First-principles data

| Compound | Space group | Functional | Ideal shear strength of the (001) planes along a [GPa] | Shear strain at the peak stress [%] |
|---|---|---|---|---|
| rhombohedral MgMnTi$_2$O$_6$ | R3, #146 | r²SCAN+U | 8.0 | 20 |